{"formula": "tetragonal YNbO4", "sg": "I4_1/a, No. 88", "case": "electrons", "xc": "HSE06 + spin-orbit coupling", "peak thermoelectric power factor per relaxation time at room temperature [×10¹⁰ W/(m K² s)]": 19, "peak thermoelectric power factor per relaxation time at 600 K [×10¹⁰ W/(m K² s)]": 34, "peak thermoelectric power factor per relaxation time at 900 K [×10¹⁰ W/(m K² s)]": 39}
{"formula": "Mg2TaN3", "sg": "C2/m, No. 12", "case": "electrons", "xc": "HSE06 + spin-orbit coupling", "peak thermoelectric power factor per relaxation time at room temperature [×10¹⁰ W/(m K² s)]": 9.3, "peak thermoelectric power factor per relaxation time at 600 K [×10¹⁰ W/(m K² s)]": 28, "peak thermoelectric power factor per relaxation time at 900 K [×10¹⁰ W/(m K² s)]": 48}
{"formula": "AgCdInSe3", "sg": "Cm", "case": "holes", "xc": "r2SCAN + spin-orbit coupling", "remark": "The undoped crystal's own electrons and holes change the coefficient by 10 μV/K or more up to 10¹⁸ per cm³ at 300 K, up to 10¹⁹ at 600 K and up to 10²⁰ at 900 K, and the second set's often at heavier doping and lower temperature too. Those values, of which some even have their sign reversed, hang on the gap, and on giving electrons and holes the same relaxation time. r2SCAN usually makes a gap too narrow. HSE06 gives these bands a gap of 0.71 eV", "peak thermoelectric power factor per relaxation time at room temperature [×10¹⁰ W/(m K² s)]": 12, "peak thermoelectric power factor per relaxation time at 600 K [×10¹⁰ W/(m K² s)]": 21, "peak thermoelectric power factor per relaxation time at 900 K [×10¹⁰ W/(m K² s)]": 29}
{"formula": "MgGe2Se3", "sg": "Immm, No. 71", "case": "holes", "xc": "HSE06 + spin-orbit coupling", "maximum power factor per unit relaxation time (PF/τ) for Seebeck magnitudes ≥ 100 μV/K at room temperature [×10¹⁰ W/(m K² s)]": 6.2, "maximum power factor per unit relaxation time (PF/τ) for Seebeck magnitudes ≥ 100 μV/K at 600 K [×10¹⁰ W/(m K² s)]": 21, "maximum power factor per unit relaxation time (PF/τ) for Seebeck magnitudes ≥ 100 μV/K at 900 K [×10¹⁰ W/(m K² s)]": 72}
{"formula": "(H3O)LiSO4", "sg": "Pna2_1, No. 33", "case": "holes", "xc": "r2SCAN + spin-orbit coupling", "remark": "The holes are so heavy that they may hop rather than move in bands, which the calculation assumes", "peak thermoelectric power factor per relaxation time at room temperature [×10¹⁰ W/(m K² s)]": 7.6, "peak thermoelectric power factor per relaxation time at 600 K [×10¹⁰ W/(m K² s)]": 7.9, "peak thermoelectric power factor per relaxation time at 900 K [×10¹⁰ W/(m K² s)]": 6.7}
{"formula": "LuTa3O9", "sg": "P2_1/m, No. 11", "case": "electrons", "xc": "HSE06 + spin-orbit coupling", "peak thermoelectric power factor per relaxation time at room temperature [×10¹⁰ W/(m K² s)]": 10, "peak thermoelectric power factor per relaxation time at 600 K [×10¹⁰ W/(m K² s)]": 20, "peak thermoelectric power factor per relaxation time at 900 K [×10¹⁰ W/(m K² s)]": 27}
{"formula": "Li8CeO6", "sg": "R-3, No. 148", "case": "holes", "xc": "HSE06 + spin-orbit coupling", "peak thermoelectric power factor per relaxation time at room temperature [×10¹⁰ W/(m K² s)]": 22, "peak thermoelectric power factor per relaxation time at 600 K [×10¹⁰ W/(m K² s)]": 24, "peak thermoelectric power factor per relaxation time at 900 K [×10¹⁰ W/(m K² s)]": 22}
{"formula": "Ba4InNbO8", "sg": "Cmmm, No. 65", "case": "electrons", "xc": "r2SCAN + spin-orbit coupling", "maximum power factor per unit relaxation time (PF/τ) for Seebeck magnitudes ≥ 100 μV/K at room temperature [×10¹⁰ W/(m K² s)]": 5.5}
{"formula": "CsC4O3N2H4I", "sg": "P-1, No. 2", "case": "electrons", "xc": "HSE06 + spin-orbit coupling", "remark": "The electrons are so heavy that they may hop rather than move in bands, which the calculation assumes", "peak thermoelectric power factor per relaxation time at room temperature [×10¹⁰ W/(m K² s)]": 1.7, "peak thermoelectric power factor per relaxation time at 600 K [×10¹⁰ W/(m K² s)]": 1.3, "peak thermoelectric power factor per relaxation time at 900 K [×10¹⁰ W/(m K² s)]": 1.0}
{"formula": "Ba2SrUO6", "sg": "P21/c", "case": "electrons", "xc": "HSE06 + spin-orbit coupling", "remark": "The electrons are so heavy that they may hop rather than move in bands, which the calculation assumes", "peak thermoelectric power factor per relaxation time at room temperature [×10¹⁰ W/(m K² s)]": 0.66, "peak thermoelectric power factor per relaxation time at 600 K [×10¹⁰ W/(m K² s)]": 0.38, "peak thermoelectric power factor per relaxation time at 900 K [×10¹⁰ W/(m K² s)]": 0.26}
{"formula": "BaInAlF6", "sg": "P3m1", "case": "holes", "xc": "HSE06 + spin-orbit coupling", "peak thermoelectric power factor per relaxation time at room temperature [×10¹⁰ W/(m K² s)]": 20, "peak thermoelectric power factor per relaxation time at 600 K [×10¹⁰ W/(m K² s)]": 42, "peak thermoelectric power factor per relaxation time at 900 K [×10¹⁰ W/(m K² s)]": 53}
{"formula": "Ca2HfZrN4", "sg": "P2/m", "case": "holes", "xc": "HSE06 + spin-orbit coupling", "maximum power factor per unit relaxation time (PF/τ) for Seebeck magnitudes ≥ 100 μV/K at room temperature [×10¹⁰ W/(m K² s)]": 5.8, "maximum power factor per unit relaxation time (PF/τ) for Seebeck magnitudes ≥ 100 μV/K at 600 K [×10¹⁰ W/(m K² s)]": 17}
{"formula": "SnSiSe4", "sg": "P-42c, No. 112", "case": "electrons", "xc": "r2SCAN + spin-orbit coupling", "remark": "The undoped crystal's own electrons and holes change the coefficient by 10 μV/K or more up to 10¹⁸ per cm³ at 900 K, and the second set's often at heavier doping and lower temperature too. Those values hang on the gap, and on giving electrons and holes the same relaxation time. r2SCAN usually makes a gap too narrow. HSE06 gives these bands a gap of 1.21 eV", "peak thermoelectric power factor per relaxation time at room temperature [×10¹⁰ W/(m K² s)]": 2.6, "peak thermoelectric power factor per relaxation time at 600 K [×10¹⁰ W/(m K² s)]": 8.8, "peak thermoelectric power factor per relaxation time at 900 K [×10¹⁰ W/(m K² s)]": 17}
{"formula": "Cu2InAlSe3S", "sg": "P1, No. 1", "case": "holes", "xc": "r2SCAN + spin-orbit coupling", "remark": "The undoped crystal's own electrons and holes change the coefficient by 10 μV/K or more up to 10¹⁹ per cm³ at 900 K, and the second set's often at heavier doping and lower temperature too. Those values hang on the gap, and on giving electrons and holes the same relaxation time. r2SCAN usually makes a gap too narrow. HSE06 gives these bands a gap of 1.55 eV", "maximum power factor per unit relaxation time (PF/τ) for Seebeck magnitudes ≥ 100 μV/K at room temperature [×10¹⁰ W/(m K² s)]": 17}
{"formula": "marcasite-type RuSb2", "sg": "Pnnm", "case": "holes", "xc": "HSE06 + spin-orbit coupling", "peak thermoelectric power factor per relaxation time at room temperature [×10¹⁰ W/(m K² s)]": 25, "peak thermoelectric power factor per relaxation time at 600 K [×10¹⁰ W/(m K² s)]": 80, "peak thermoelectric power factor per relaxation time at 900 K [×10¹⁰ W/(m K² s)]": 130}
{"formula": "TmP5", "sg": "P2_1/m, No. 11", "case": "holes", "xc": "r2SCAN + spin-orbit coupling", "remark": "The undoped crystal's own electrons and holes change the coefficient by 10 μV/K or more up to 10¹⁹ per cm³ at 600 K and up to 10²⁰ at 900 K, and the second set's often at heavier doping and lower temperature too. Those values, of which some even have their sign reversed, hang on the gap, and on giving electrons and holes the same relaxation time. r2SCAN usually makes a gap too narrow. In the DFT code and without spin-orbit coupling, HSE06 gives these bands a gap of 0.69 eV", "maximum power factor per unit relaxation time (PF/τ) for Seebeck magnitudes ≥ 100 μV/K at room temperature [×10¹⁰ W/(m K² s)]": 3.4, "maximum power factor per unit relaxation time (PF/τ) for Seebeck magnitudes ≥ 100 μV/K at 600 K [×10¹⁰ W/(m K² s)]": 15}
{"formula": "Ca3SeO6", "sg": "R-3, No. 148", "case": "electrons", "xc": "HSE06 + spin-orbit coupling", "peak thermoelectric power factor per relaxation time at room temperature [×10¹⁰ W/(m K² s)]": 3.5, "peak thermoelectric power factor per relaxation time at 600 K [×10¹⁰ W/(m K² s)]": 9.6, "peak thermoelectric power factor per relaxation time at 900 K [×10¹⁰ W/(m K² s)]": 16}
{"formula": "RhSbAs", "sg": "P2_1/c, No. 14", "case": "electrons", "xc": "HSE06 + spin-orbit coupling", "maximum power factor per unit relaxation time (PF/τ) for Seebeck magnitudes ≥ 100 μV/K at room temperature [×10¹⁰ W/(m K² s)]": 9.7}
{"formula": "RbAuCl4", "sg": "C2/c, No. 15", "case": "holes", "xc": "HSE06 + spin-orbit coupling", "remark": "The holes are so heavy that they may hop rather than move in bands, which the calculation assumes", "peak thermoelectric power factor per relaxation time at room temperature [×10¹⁰ W/(m K² s)]": 13, "peak thermoelectric power factor per relaxation time at 600 K [×10¹⁰ W/(m K² s)]": 15, "peak thermoelectric power factor per relaxation time at 900 K [×10¹⁰ W/(m K² s)]": 15}
{"formula": "In5As3Se3", "sg": "Pmm2, No. 25", "case": "holes", "xc": "HSE06 + spin-orbit coupling", "peak thermoelectric power factor per relaxation time at room temperature [×10¹⁰ W/(m K² s)]": 5.9, "peak thermoelectric power factor per relaxation time at 600 K [×10¹⁰ W/(m K² s)]": 15, "peak thermoelectric power factor per relaxation time at 900 K [×10¹⁰ W/(m K² s)]": 23}
{"formula": "orthorhombic Ca2Ge", "case": "holes", "xc": "HSE06 + spin-orbit coupling", "peak thermoelectric power factor per relaxation time at room temperature [×10¹⁰ W/(m K² s)]": 5.2, "peak thermoelectric power factor per relaxation time at 600 K [×10¹⁰ W/(m K² s)]": 12, "peak thermoelectric power factor per relaxation time at 900 K [×10¹⁰ W/(m K² s)]": 17}
{"formula": "Bi2O2S", "sg": "P-3m1, No. 164", "case": "electrons", "xc": "HSE06 + spin-orbit coupling", "peak thermoelectric power factor per relaxation time at room temperature [×10¹⁰ W/(m K² s)]": 27, "peak thermoelectric power factor per relaxation time at 600 K [×10¹⁰ W/(m K² s)]": 79, "peak thermoelectric power factor per relaxation time at 900 K [×10¹⁰ W/(m K² s)]": 130}
{"formula": "Cs2TlBiF6", "sg": "Fm-3m", "case": "electrons", "xc": "r2SCAN + spin-orbit coupling", "peak thermoelectric power factor per relaxation time at room temperature [×10¹⁰ W/(m K² s)]": 2.7, "peak thermoelectric power factor per relaxation time at 600 K [×10¹⁰ W/(m K² s)]": 7.3, "peak thermoelectric power factor per relaxation time at 900 K [×10¹⁰ W/(m K² s)]": 13}
{"formula": "InTe", "sg": "R3m", "case": "electrons", "xc": "r2SCAN + spin-orbit coupling", "remark": "The undoped crystal's own electrons and holes change the coefficient by 10 μV/K or more up to 10¹⁸ per cm³ at 900 K, and the second set's often at heavier doping and lower temperature too. Those values hang on the gap, and on giving electrons and holes the same relaxation time. r2SCAN usually makes a gap too narrow. HSE06 gives these bands a gap of 0.90 eV", "peak thermoelectric power factor per relaxation time at room temperature [×10¹⁰ W/(m K² s)]": 8.8, "peak thermoelectric power factor per relaxation time at 600 K [×10¹⁰ W/(m K² s)]": 25, "peak thermoelectric power factor per relaxation time at 900 K [×10¹⁰ W/(m K² s)]": 46}